First-principles data

r²SCAN run on Gd3Pd6Ga2 (#229), (211) surface finished: surface energy σ = 1.41 J m⁻²
r²SCAN run on Fe3CoGa (#8), (510) surface finished: surface energy σ = 2.13 J m⁻²
r²SCAN run on Y8RhPd8Bi7 (#216), (100) surface finished: surface energy σ = 0.99 J m⁻²
r²SCAN run on AlB2-type ThSi2, (21-30) surface finished: surface energy σ = 0.98 J m⁻²
r2SCAN+D4 run on Ga2ZrI6 (#148), (10-14) surface finished: surface energy σ = 0.14 J m⁻²
r²SCAN run on LaTiGe3 (#194), (10-12) surface finished: surface energy σ = 1.28 J m⁻²
r²SCAN run on Sc5Te3 (#62), (010) surface finished: surface energy σ = 0.62 J m⁻²
r2SCAN+rVV10 run on Co8Pt (I4/mmm), (100) surface finished: surface energy σ = 2.75 J m⁻²
r²SCAN run on La8MnIr24Ga15 (#35), (021) surface finished: surface energy σ = 1.75 J m⁻²
r2SCAN+rVV10 run on NdAsTe (#62), (102) surface finished: surface energy σ = 0.90 J m⁻²
r²SCAN run on Ca8Mg8SiO4(AsO4)7F8 (#5), (100) surface finished: surface energy σ = 0.99 J m⁻²
r²SCAN run on Nd2MnGaO6 (#14), (010) surface finished: surface energy σ = 1.14 J m⁻²
r²SCAN run on Nb36MnSi23 (#25), (110) surface finished: surface energy σ = 2.22 J m⁻²
r²SCAN run on Hf3Rh4 (#148), (3-2-12) surface finished: surface energy σ = 1.98 J m⁻²
r²SCAN run on MgV2Ru3 (#164), (10-13) surface finished: surface energy σ = 2.61 J m⁻²
r²SCAN run on Mn2In2Ge (#164), (310) surface finished: surface energy σ = 0.81 J m⁻²
r²SCAN run on Ti3NbO (#221), (310) surface finished: surface energy σ = 2.16 J m⁻²
r2SCAN+rVV10 run on Sc3Sb (#63), (010) surface finished: surface energy σ = 1.02 J m⁻²
r²SCAN run on Cu16AlB15Se32 (#82), (101) surface finished: surface energy σ = 0.45 J m⁻²
r2SCAN+rVV10 run on Mg3ZnTe4 (#25), (100) surface finished: surface energy σ = 0.45 J m⁻²
r²SCAN run on Lu15Bi16TaO48 (R3), (01-12) surface finished: surface energy σ = 0.51 J m⁻²
r²SCAN run on TiNiSi-type NbOsSi, (012) surface finished: surface energy σ = 2.65 J m⁻²
r2SCAN+rVV10 run on CaMg(AsO4)F (C2/c), (100) surface finished: surface energy σ = 0.75 J m⁻²
r²SCAN run on Ti4O (#47), (011) surface finished: surface energy σ = 2.05 J m⁻²
r2SCAN+U run on WMo2O6 (#136), (100) surface finished: surface energy σ = 1.54 J m⁻²
r²SCAN run on V7Ga (#139), (001) surface finished: surface energy σ = 2.21 J m⁻²
r²SCAN run on HfSnO4 (Cmmm), (100) surface finished: surface energy σ = 1.22 J m⁻²
r²SCAN run on Ca2In2O5 (Pnma), (100) surface finished: surface energy σ = 1.37 J m⁻²
r²SCAN run on VMnCoGa (#216), (331) surface finished: surface energy σ = 1.99 J m⁻²
r²SCAN run on Hg2Ru2O7 (Fd-3m), (211) surface finished: surface energy σ = 1.10 J m⁻²
r²SCAN run on CdAsP (Pna21), (110) surface finished: surface energy σ = 0.49 J m⁻²
r²SCAN run on LiIrIn2 (#225), (100) surface finished: surface energy σ = 1.06 J m⁻²